First-principles data

With DFT (r2SCAN), we obtain for rhombohedral AlN (R3m, No. 160) a CBM effective mass of 0.48 m_e. Calculations on monoclinic Dy2K3O6Tm (C2/m, No. 12) with DFT (r2SCAN) yield a CBM effective mass of 0.67 m_e. With r2SCAN+U+rVV10, we obtain for RbMoCl6 (C2/c) a CBM effective mass of 3.90 m_e. Calculations on TlMnInBr4 (P21/m) with r2SCAN+U+rVV10 yield a CBM effective mass of 0.57 m_e. With r2SCAN+rVV10, we obtain for monoclinic S2TeZr (P2_1/m, No. 11) a CBM effective mass of 0.20 m_e. Calculations on tetragonal GaMoO6V (P4_2nm, No. 102) with r2SCAN+U yield a CBM effective mass of 2.40 m_e. With r2SCAN+rVV10, we obtain for orthorhombic Cl8IrK3Sn (Pmn2_1, No. 31) a CBM effective mass of 2.40 m_e. Calculations on triclinic C14H12BrN5O2 (P-1, No. 2) with r2SCAN+rVV10 yield a CBM effective mass of 7.20 m_e.